First-principles data

[DFT-r2SCAN] substitutional Ta on the Ni site at the Σ3 (112)[1-10] symmetric tilt grain boundary of CsCl-type NiAl, replacing the least crowded nickel atom, one solute atom for every 0.80 nm² (remark: not checked against measurements): E_seg relative to a substitutional site in bulk NiAl (negative if bound) = -0.95 eV